DFT results

* monoclinic Co3Ir5 (#15), isolated Na solute atom: r²SCAN heat of solution of Na 1.86 eV, heat of solution of Na at saturation 1.86 eV, change of volume by one atom of Na 1.4 Å³